Simulation summary

DFT (PBEsol) gives aluminum-site germanium (Ge(Al)) in SnAlZr6 [Pm-3, cubic] (1 in 4) a DOS within ~0.4 eV of EF of 1.200 states/eV per atom. DFT (PBE) gives a neutral Al-on-Hf antisite in Hf2AuAl3 [R-3m] (24-atom cell) a DOS within ~0.4 eV of EF of 0.528 states/eV per atom. PBE+D3(BJ) predicts that MoReS4 [C2/m] has a DOS within ~0.4 eV of EF of 0.412 states/eV per atom. DFT (PBE) gives NiPdSi2 [P2_1/m, monoclinic] a DOS within ~0.4 eV of EF of 0.319 states/eV per atom.